With r2SCANh, we obtain for Sr3SiO5 (I4/mcm, #140) a computed widest gap near the Fermi level of 5.444 eV and a computed gap between filled and empty levels of 5.444 eV.

With PET-OMat-S (machine-learned potential), we obtain for Ti4SnC2P (P-6m2, #187) a formation energy of -0.90 eV/atom.

With PET-MAD-S 1.6 (machine-learned potential), we obtain for Fr4Zn2Cd2Sb3As (Imm2, #44) a formation energy of -0.44 eV/atom.

Calculations on the (100) surface of KNaSmNbO5 (P4/nmm, #129) (5.6 Å film) with HSE06 yield a largest spin moment on one atom of 4.868 μB.

With TASK, we obtain for germanium-site vanadium in scheelite ZrGeO4 (1 in 8) a net spin moment of the cell of 0.998 μB and a largest spin moment on one atom of 1.041 μB.

Calculations on the (110) surface of Ti2MoNi (P4/mmm, #123) (6.6 Å film) with PBEsol yield a work function of 4.43 eV.

With r²SCAN, we obtain for NbW2Ta (Immm, #71) a density of states within about 0.4 eV of the Fermi level of 0.740 states/eV per atom, a shear modulus (Hill average) of 67.46 GPa, a Young's modulus (Hill average) of 185.7 GPa, a Poisson's ratio (Hill average) of 0.376, a longitudinal speed of sound in a polycrystal of 4.628 km/s and a transverse speed of sound in a polycrystal of 2.060 km/s.

Calculations on CdZn3S4 (R3m) with r²SCAN yield a volume of 20.9 Å³/atom.